crystal, symmetry, theory, remark, second-order nonlinear coefficient d14 [pm/V]
Li2BeSiO4, C2221, r2SCAN, signs depend on the cell's orientation, 0.10